We ran r2SCAN+rVV10 on cesium nickel rhodium sulfide (Cs2Ni2RhS4) (No. 69) and found that its mean Bader atomic volume of cesium is 34.4 Å^3, its mean Bader atomic volume of nickel is 13.2 Å^3, its mean Bader atomic volume of rhodium is 19.4 Å^3 and its mean Bader atomic volume of sulfur is 25.4 Å^3.
We ran DFT (r2SCAN) on intermetallic Sr5Rh3 (No. 193) and found that its mean Bader atomic volume of strontium is 21.9 Å^3 and its mean Bader atomic volume of rhodium is 40.1 Å^3.
When rubidium thallium cobalt iodide (RbTlCoI4) (No. 11) is calculated with r2SCAN+U+rVV10, the mean Bader atomic volume of rubidium is 29.4 Å^3, the mean Bader atomic volume of thallium is 34.4 Å^3, the mean Bader atomic volume of cobalt is 15.2 Å^3 and the mean Bader atomic volume of iodine is 50.6 Å^3.
We ran DFT (r2SCAN) on intermetallic Ca3Pd4In7 (No. 12) and found that its mean Bader atomic volume of calcium is 14.7 Å^3, its mean Bader atomic volume of palladium is 25.6 Å^3 and its mean Bader atomic volume of indium is 24.0 Å^3.
We ran DFT (r2SCAN) on intermetallic Na4Pb (No. 87) and found that its mean Bader atomic volume of sodium is 13.7 Å^3 and its mean Bader atomic volume of lead is 94.3 Å^3.
When intermetallic La3HfBi5 (No. 193) is calculated with r2SCAN+rVV10, the mean Bader atomic volume of lanthanum is 24.0 Å^3, the mean Bader atomic volume of hafnium is 17.3 Å^3 and the mean Bader atomic volume of bismuth is 36.4 Å^3.
We ran DFT (r2SCAN) on sodium fluoroberyllate (No. 14) and found that its mean Bader atomic volume of sodium is 8.3 Å^3, its mean Bader atomic volume of beryllium is 1.3 Å^3 and its mean Bader atomic volume of fluorine is 16.6 Å^3.
We ran DFT (r2SCAN) on lithium silver fluoride (Li2AgF4) (No. 15) and found that its mean Bader atomic volume of lithium is 2.8 Å^3, its mean Bader atomic volume of silver is 16.7 Å^3 and its mean Bader atomic volume of fluorine is 13.5 Å^3.
When NaCu2AmF8 (I422) is calculated with r2SCAN+U, the mean Bader atomic volume of sodium is 8.0 Å^3, the mean Bader atomic volume of copper is 10.2 Å^3, the mean Bader atomic volume of americium is 16.6 Å^3 and the mean Bader atomic volume of fluorine is 13.6 Å^3.
We ran DFT (r2SCAN) on La2Ni3ZnGe4 (P-4m2) and found that its mean Bader atomic volume of lanthanum is 20.8 Å^3, its mean Bader atomic volume of nickel is 14.9 Å^3, its mean Bader atomic volume of zinc is 14.6 Å^3 and its mean Bader atomic volume of germanium is 18.7 Å^3.
We ran r2SCAN+rVV10 on Cl3 S24 Sb1 (No. 160) and found that its mean Bader atomic volume of antimony is 23.6 Å^3, its mean Bader atomic volume of sulfur is 25.2 Å^3 and its mean Bader atomic volume of chlorine is 33.2 Å^3.
We ran DFT (r2SCAN) on GaNbO4 (P2/c) and found that its mean Bader atomic volume of gallium is 7.0 Å^3, its mean Bader atomic volume of niobium is 9.0 Å^3 and its mean Bader atomic volume of oxygen is 11.9 Å^3.
When calcium phosphide (Ca5P3) (No. 140) is calculated with r2SCAN+rVV10, the mean Bader atomic volume of calcium is 15.4 Å^3 and the mean Bader atomic volume of phosphorus is 38.0 Å^3.
We ran r2SCAN+rVV10 on Cs1 Ge1 Sb1 Te3 (No. 11) and found that its mean Bader atomic volume of cesium is 39.1 Å^3, its mean Bader atomic volume of germanium is 22.1 Å^3, its mean Bader atomic volume of antimony is 24.2 Å^3 and its mean Bader atomic volume of tellurium is 44.4 Å^3.
We ran DFT (r2SCAN) on Ag8 F6 Se1 (No. 148) and found that its mean Bader atomic volume of silver is 18.5 Å^3, its mean Bader atomic volume of selenium is 20.3 Å^3 and its mean Bader atomic volume of fluorine is 12.9 Å^3.
When intermetallic Ag6AuIn (No. 123) is calculated with DFT (r2SCAN), the mean Bader atomic volume of silver is 17.4 Å^3, the mean Bader atomic volume of gold is 20.2 Å^3 and the mean Bader atomic volume of indium is 18.1 Å^3.